Calculated properties

formula & space group & method & result \\
\hline
AgBiO2 & P21/m & r2SCAN and r2SCAN+rVV10 & ω_LO,max 635 1/cm \\
DyCl3 & Cmcm & r2SCAN+rVV10 & average phonon frequency of the Dy atoms 108 1/cm; average phonon frequency of the Cl atoms 193 1/cm \\